Computed values

Crystal, Symmetry, Theory, Result
Mg4Pd5Sn, P4/mmm, r2SCAN, absorption cross section per unit volume of a small sphere in water from 400 to 700 nm 33 μm²/μm³; absorption cross section per unit volume of a small sphere in water from 700 to 1350 nm 2.7 μm²/μm³
CaCuW2O8, P-1, r2SCAN+U, enthalpy of formation -2.24 eV per atom
K3Pb(HF2)F6, C2/c, r2SCAN, distance to the convex hull 0.0 meV atom⁻¹; cohesive energy (E_coh) 3.70 eV per atom; volumetric mass density 3.66 g/cm^3; ΔHf (incl. SOC) -2.549 eV per atom
Na2PuCl5, Cmcm, r2SCAN+rVV10, effective density of states in the valence band at 300 K 1.5e+21 per cm³; spacing between the uppermost valence band and the next one of like spin 0.00 eV; separation of the valence-band edges of the two spin channels 2.21 eV
Nb2SiC, P63/mmc, r2SCAN, DOS at EF 0.30 per eV per atom
BaAcAsTe, R3m, r2SCAN+rVV10 shifted to the HSE06 gap, long-wavelength refractive index 2.77; ion-clamped dielectric constant 7.65; refractive index at a wavelength of 589 nm 3.17; optical birefringence (λ → ∞) 0.050; birefringence Δn at 589 nm 0.005; direct absorption edge (α = 1 μm⁻¹) 1.62 eV
Mg2Pd8Sb, Immm, r2SCAN, enthalpy of formation -0.44 eV per atom
Ac2ZnCoO6, R-3, r2SCAN+U, number of 5f electrons per actinium atom in filled states 0.4; DOS-weighted average of E − E_VBM over occupied Ac 5f states -2.36 eV; number of 2p electrons per oxygen atom in filled states 4.9; DOS-weighted average of E − E_VBM over occupied O 2p states -2.17 eV